First-principles data

Within DFT (r2SCAN), orthorhombic LaRhPtSi [Cmcm, no. 63] is found to have a mass density of 9.95 g/cm³, a decomposition energy ΔEd (compound minus competing phases) of -102 meV/atom, a cohesion energy of 6.21 eV atom⁻¹ and a DOS at the Fermi level of 0.34 per eV per atom.
monoclinic BaSeO3 [P21/m, no. 11] was studied in DFT (PBE), where its mass density equals 4.82 g/cm³, its decomposition energy ΔEd (compound minus competing phases) equals -152 meV/atom and its cohesion energy equals 4.68 eV atom⁻¹.
rhombohedral VPSe3 [R-3, no. 148] was studied in r2SCAN+rVV10, where its mass density equals 4.75 g/cm³, its decomposition energy ΔEd (compound minus competing phases) equals -54 meV/atom and its cohesion energy equals 3.92 eV atom⁻¹.
cubic Tl5Br13 [F23, no. 196] was studied in r2SCAN+rVV10, where its formation energy from the elements equals -0.47 eV atom⁻¹.